DFT (r2SCAN) run on La5Ge3 in P63/mcm, no. 193 finished: bulk modulus = 52 GPa
r²SCAN+rVV10 run on Ba3GeO in I4/mcm, no. 140 finished: bulk modulus = 43 GPa
r²SCAN+rVV10 run on InTe2 in C2/m, no. 12 finished: bulk modulus = 25 GPa
DFT (r2SCAN) run on YCo2In in Pmma finished: bulk modulus = 96 GPa